With LDA, we obtain for polar o-Hf0.5Zr0.5O2 with 3.12% of the cations replaced by Mg and 1.56% of the O sites left vacant as compensation (epitaxial constraint: polar phase (111), biaxial strain +3%, orientation of lowest energy for this phase, 1 SQS, Zr16Hf15MgO63) (remark: not checked against measurements) a shortest pseudocubic lattice parameter of 5.063 angstrom, an intermediate edge length of the pseudocubic cell of 5.065 angstrom and a longest pseudocubic lattice constant of 5.247 angstrom.
With r2SCAN+rVV10, we obtain for monoclinic P21/c HfO2 with 6.25% cation-site Gd doping and 1.56% of O sites vacant for charge compensation (epitaxial constraint: polar phase (111), biaxial strain +1%, orientation of lowest energy for this phase, 1 SQS, Hf30Gd2O63) (remark: not checked against measurements; the monoclinic phase is strongly distorted) a shortest pseudocubic lattice parameter of 5.091 angstrom, an intermediate edge length of the pseudocubic cell of 5.193 angstrom and a longest pseudocubic lattice constant of 5.411 angstrom.
Calculations on tetragonal P42/nmc ZrO2 with Al substituting 12.5% of the cation sites and charge-compensating vacancies on 3.12% of the O sites (fully relaxed, single Zr28Al4O62 SQS) with r²SCAN (remark: not checked against measurements; the tetragonal cell is distorted, and is tetragonal only on average) yield a shortest pseudocubic lattice parameter of 5.059 angstrom, an intermediate edge length of the pseudocubic cell of 5.088 angstrom and a longest pseudocubic lattice constant of 5.173 angstrom.
Calculations on O-deficient monoclinic ZrO2 (P21/c) with 1.56% of O sites vacant and uncompensated (epitaxially constrained to the polar phase's +2% biaxially strained (111) plane, in its own most stable orientation, Zr32O63 cell) with r²SCAN (remark: not checked against measurements) yield a shortest pseudocubic lattice parameter of 4.984 angstrom, an intermediate edge length of the pseudocubic cell of 5.141 angstrom and a longest pseudocubic lattice constant of 5.352 angstrom.
With r2SCAN+rVV10, we obtain for monoclinic P21/c Hf0.5Zr0.5O2 with 3.12% cation-site Ba doping and 1.56% of O sites vacant for charge compensation (epitaxial constraint: polar phase (111), biaxial strain +2%, orientation of lowest energy for this phase, 1 SQS, Zr16Hf15BaO63) (remark: not checked against measurements) a shortest pseudocubic lattice parameter of 4.968 angstrom, an intermediate edge length of the pseudocubic cell of 5.138 angstrom and a longest pseudocubic lattice constant of 5.331 angstrom.
Calculations on antipolar orthorhombic (Pbca) Hf0.5Zr0.5O2 with Si on 6.25% of the cation sites (clamped to the polar phase's (001) plane at -2% biaxial strain, in its own lowest orientation, one quasi-random Hf15Zr15Si2O64 cell) with GGA-PBEsol (remark: not checked against measurements) yield a shortest pseudocubic lattice parameter of 4.918 angstrom, an intermediate edge length of the pseudocubic cell of 5.089 angstrom and a longest pseudocubic lattice constant of 5.177 angstrom.
With LDA, we obtain for monoclinic (P21/c) ZrO2 with Ga on 12.5% of the cation sites and compensating vacancies on 3.12% of the O sites (stress-free, one quasi-random Zr28Ga4O62 cell) (remark: not checked against measurements) a shortest pseudocubic lattice parameter of 5.032 angstrom, an intermediate edge length of the pseudocubic cell of 5.153 angstrom and a longest pseudocubic lattice constant of 5.198 angstrom.
Calculations on the monoclinic polymorph of Hf0.5Zr0.5O2 (space group P21/c) (epitaxial constraint: polar phase (101), biaxial strain -1%, orientation of lowest energy for this phase, 1 SQS, Hf16Zr16O64) with LDA (remark: not checked against measurements; the monoclinic phase is strongly distorted) yield a shortest pseudocubic lattice parameter of 4.947 angstrom, an intermediate edge length of the pseudocubic cell of 5.135 angstrom and a longest pseudocubic lattice constant of 5.417 angstrom.
Calculations on tetragonal (P42/nmc) HfO2 with Y on 6.25% of the cation sites and compensating vacancies on 1.56% of the O sites (clamped to the polar phase's (111) plane at +3% biaxial strain, in its own lowest orientation, one quasi-random Hf30Y2O63 cell) with GGA-PBEsol (remark: not checked against measurements; the tetragonal cell is distorted, and is tetragonal only on average) yield a shortest pseudocubic lattice parameter of 5.114 angstrom, an intermediate edge length of the pseudocubic cell of 5.117 angstrom and a longest pseudocubic lattice constant of 5.222 angstrom.
Calculations on monoclinic P21/c Hf0.5Zr0.5O2 with 6.25% cation-site Ga doping and 1.56% of O sites vacant for charge compensation (epitaxial constraint: polar phase (001), biaxial strain +2%, orientation of lowest energy for this phase, 1 SQS, Hf15Zr15Ga2O63) with LDA (remark: not checked against measurements) yield a shortest pseudocubic lattice parameter of 5.078 angstrom, an intermediate edge length of the pseudocubic cell of 5.085 angstrom and a longest pseudocubic lattice constant of 5.289 angstrom.
Calculations on monoclinic P21/c Hf0.5Zr0.5O2 with 6.25% cation-site Lu doping and 1.56% of O sites vacant for charge compensation (epitaxial constraint: polar phase (111), biaxial strain +2%, orientation of lowest energy for this phase, 1 SQS, Hf15Zr15Lu2O63) with r²SCAN (remark: not checked against measurements) yield a shortest pseudocubic lattice parameter of 4.990 angstrom, an intermediate edge length of the pseudocubic cell of 5.151 angstrom and a longest pseudocubic lattice constant of 5.330 angstrom.
Calculations on monoclinic P21/c Hf0.5Zr0.5O2 with 6.25% cation-site Y doping and 1.56% of O sites vacant for charge compensation (epitaxial constraint: polar phase (001), biaxial strain -3%, orientation of lowest energy for this phase, 1 SQS, Hf15Zr15Y2O63) with GGA-PBEsol (remark: not checked against measurements) yield a shortest pseudocubic lattice parameter of 4.898 angstrom, an intermediate edge length of the pseudocubic cell of 5.096 angstrom and a longest pseudocubic lattice constant of 5.436 angstrom.
With GGA-PBEsol, we obtain for ZrO2 with the monoclinic P21/c structure and 6.25% cationic substitution by Ce (epitaxial constraint: polar phase (001), biaxial strain -1%, orientation of lowest energy for this phase, 1 SQS, Zr30Ce2O64) (remark: not checked against measurements) a shortest pseudocubic lattice parameter of 5.026 angstrom, an intermediate edge length of the pseudocubic cell of 5.221 angstrom and a longest pseudocubic lattice constant of 5.353 angstrom.
With LDA, we obtain for monoclinic (P21/c) ZrO2 with La on 6.25% of the cation sites and compensating vacancies on 1.56% of the O sites (clamped to the polar phase's (001) plane at -2% biaxial strain, in its own lowest orientation, one quasi-random Zr30La2O63 cell) (remark: not checked against measurements) a shortest pseudocubic lattice parameter of 4.941 angstrom, an intermediate edge length of the pseudocubic cell of 5.134 angstrom and a longest pseudocubic lattice constant of 5.323 angstrom.
With r²SCAN, we obtain for baddeleyite-type (P21/c) HfO2 with 6.25% W substitution and 3.12% charge-compensating vacancies, both as a share of cation sites (fully relaxed, single Hf29W2O64 SQS) (remark: not checked against measurements) a shortest pseudocubic lattice parameter of 5.104 angstrom, an intermediate edge length of the pseudocubic cell of 5.176 angstrom and a longest pseudocubic lattice constant of 5.264 angstrom.
Calculations on polar orthorhombic (Pca21) Hf0.5Zr0.5O2 with La on 6.25% of the cation sites and compensating vacancies on 1.56% of the O sites (clamped to the polar phase's (111) plane at -1% biaxial strain, in its own lowest orientation, one quasi-random Hf15Zr15La2O63 cell) with r²SCAN (remark: not checked against measurements) yield a shortest pseudocubic lattice parameter of 5.063 angstrom, an intermediate edge length of the pseudocubic cell of 5.117 angstrom and a longest pseudocubic lattice constant of 5.271 angstrom.
Calculations on monoclinic P21/c Hf0.5Zr0.5O2 with 3.12% cation-site Co doping and 1.56% of O sites vacant for charge compensation (fully relaxed, single Zr16Hf15CoO63 SQS) with r²SCAN (remark: not checked against measurements) yield a shortest pseudocubic lattice parameter of 5.138 angstrom, an intermediate edge length of the pseudocubic cell of 5.193 angstrom and a longest pseudocubic lattice constant of 5.313 angstrom.
With r²SCAN, we obtain for tetragonal P42/nmc ZrO2 with Gd substituting 6.25% of the cation sites and charge-compensating vacancies on 1.56% of the O sites (epitaxial constraint: polar phase (111), biaxial strain -2%, orientation of lowest energy for this phase, 1 SQS, Zr30Gd2O63) (remark: not checked against measurements) a shortest pseudocubic lattice parameter of 5.102 angstrom, an intermediate edge length of the pseudocubic cell of 5.115 angstrom and a longest pseudocubic lattice constant of 5.237 angstrom.
With r²SCAN, we obtain for antipolar orthorhombic (Pbca) ZrO2 with Si on 12.5% of the cation sites, with the dopants clustered on neighbouring sites (fully relaxed Zr28Si4O64 supercell) (remark: not checked against measurements) a shortest pseudocubic lattice parameter of 5.014 angstrom, an intermediate edge length of the pseudocubic cell of 5.065 angstrom and a longest pseudocubic lattice constant of 5.222 angstrom.
With GGA-PBEsol, we obtain for Al-doped antipolar orthorhombic Pbca Hf0.5Zr0.5O2 with 12.5% Al on the cation sites and 3.12% charge-compensating O vacancies on the O sites (fully relaxed, single Hf14Zr14Al4O62 SQS) (remark: not checked against measurements) a shortest pseudocubic lattice parameter of 4.976 angstrom, an intermediate edge length of the pseudocubic cell of 5.028 angstrom and a longest pseudocubic lattice constant of 5.175 angstrom.
Calculations on tetragonal ZrO2 in P42/nmc with Al at 3.12% and Sc at 3.12% of the cation sites and O vacancies at 1.56% of the O sites for charge neutrality (fully relaxed, single Zr30AlScO63 SQS) with GGA-PBEsol (remark: not checked against measurements) yield a shortest pseudocubic lattice parameter of 5.061 angstrom, an intermediate edge length of the pseudocubic cell of 5.061 angstrom and a longest pseudocubic lattice constant of 5.152 angstrom.
Calculations on monoclinic P21/c HfO2 with 3.12% cation-site Sr doping and 1.56% of O sites vacant for charge compensation (fully relaxed, single Hf31SrO63 SQS) with GGA-PBEsol (remark: not checked against measurements) yield a shortest pseudocubic lattice parameter of 5.110 angstrom, an intermediate edge length of the pseudocubic cell of 5.189 angstrom and a longest pseudocubic lattice constant of 5.285 angstrom.
Calculations on tetragonal P42/nmc HfO2 with Gd substituting 12.5% of the cation sites and charge-compensating vacancies on 3.12% of the O sites (epitaxial constraint: polar phase (111), biaxial strain +2%, orientation of lowest energy for this phase, 1 SQS, Hf28Gd4O62) with r²SCAN (remark: not checked against measurements; the tetragonal cell is distorted, and is tetragonal only on average) yield a shortest pseudocubic lattice parameter of 5.171 angstrom, an intermediate edge length of the pseudocubic cell of 5.172 angstrom and a longest pseudocubic lattice constant of 5.185 angstrom.
With GGA-PBEsol, we obtain for baddeleyite-type (P21/c) Hf0.5Zr0.5O2 with 12.5% W substitution and 6.25% charge-compensating vacancies, both as a share of cation sites (fully relaxed, single Zr14Hf12W4O64 SQS) (remark: not checked against measurements) a shortest pseudocubic lattice parameter of 5.105 angstrom, an intermediate edge length of the pseudocubic cell of 5.159 angstrom and a longest pseudocubic lattice constant of 5.293 angstrom.
With GGA-PBEsol, we obtain for Ce-doped Pbcn Hf0.5Zr0.5O2 (6.25 cat.% Ce) (epitaxial constraint: polar phase (001), biaxial strain -1%, orientation of lowest energy for this phase, 1 SQS, Hf15Zr15Ce2O64) (remark: not checked against measurements) a shortest pseudocubic lattice parameter of 5.011 angstrom, an intermediate edge length of the pseudocubic cell of 5.208 angstrom and a longest pseudocubic lattice constant of 5.659 angstrom.
With GGA-PBEsol, we obtain for non-polar orthorhombic (Pbcn) HfO2 with Zr on 75% of the cation sites, with the dopants filling adjacent cation planes in turn, normal to the polar phase's a axis (fully relaxed Zr24Hf8O64 supercell) a shortest pseudocubic lattice parameter of 4.966 angstrom, an intermediate edge length of the pseudocubic cell of 5.197 angstrom and a longest pseudocubic lattice constant of 5.685 angstrom.
With GGA-PBEsol, we obtain for monoclinic P21/c HfO2 with 6.25% cation-site In doping and 1.56% of O sites vacant for charge compensation (epitaxial constraint: polar phase (111), biaxial strain 0%, orientation of lowest energy for this phase, 1 SQS, Hf30In2O63) (remark: not checked against measurements) a shortest pseudocubic lattice parameter of 5.055 angstrom, an intermediate edge length of the pseudocubic cell of 5.165 angstrom and a longest pseudocubic lattice constant of 5.390 angstrom.
With r²SCAN, we obtain for polar orthorhombic (Pca21) ZrO2 with Ba on 3.12% of the cation sites and compensating vacancies on 1.56% of the O sites (clamped to the polar phase's (001) plane at +1% biaxial strain, in its own lowest orientation, one quasi-random Zr31BaO63 cell) (remark: not checked against measurements) a shortest pseudocubic lattice parameter of 5.057 angstrom, an intermediate edge length of the pseudocubic cell of 5.125 angstrom and a longest pseudocubic lattice constant of 5.361 angstrom.
Calculations on tetragonal (P42/nmc) Hf0.5Zr0.5O2 with Ti on 6.25% of the cation sites (clamped to the polar phase's (111) plane at -3% biaxial strain, in its own lowest orientation, one quasi-random Hf15Zr15Ti2O64 cell) with GGA-PBEsol (remark: not checked against measurements; the tetragonal cell is distorted, and is tetragonal only on average) yield a shortest pseudocubic lattice parameter of 5.094 angstrom, an intermediate edge length of the pseudocubic cell of 5.100 angstrom and a longest pseudocubic lattice constant of 5.246 angstrom.
Calculations on polar o-Hf0.5Zr0.5O2 with 6.25% of the cations replaced by Gd and 1.56% of the O sites left vacant as compensation (epitaxial constraint: polar phase (001), biaxial strain -2%, orientation of lowest energy for this phase, 1 SQS, Hf15Zr15Gd2O63) with GGA-PBEsol (remark: not checked against measurements) yield a shortest pseudocubic lattice parameter of 4.951 angstrom, an intermediate edge length of the pseudocubic cell of 5.154 angstrom and a longest pseudocubic lattice constant of 5.281 angstrom.
With LDA, we obtain for the monoclinic polymorph of ZrO2 (space group P21/c) (on a (011) polar-phase template at 0% epitaxial strain, each phase in its own minimum-energy orientation) (remark: not checked against measurements) a shortest pseudocubic lattice parameter of 5.075 angstrom, an intermediate edge length of the pseudocubic cell of 5.213 angstrom and a longest pseudocubic lattice constant of 5.356 angstrom.
Calculations on baddeleyite-type (P21/c) ZrO2 with 12.5% Mo substitution and 6.25% charge-compensating vacancies, both as a share of cation sites (fully relaxed, single Zr26Mo4O64 SQS) with HSE (remark: not checked against measurements) yield a shortest pseudocubic lattice parameter of 5.118 angstrom, an intermediate edge length of the pseudocubic cell of 5.162 angstrom and a longest pseudocubic lattice constant of 5.383 angstrom.